| Crystal | Space group | Theory | L* (CIELAB colour) | Color coordinate a* | Yellowness (b*) | Chroma C* |
|---|---|---|---|---|---|---|
| tetragonal Au2Nb2Ta | No. 139 | r2SCAN meta-GGA | 79 | -1 | 0.00 | 1 |
| Sc6Si2SbSe3 | C2/m | r2SCAN meta-GGA | 69 | 4 | 1 | 4 |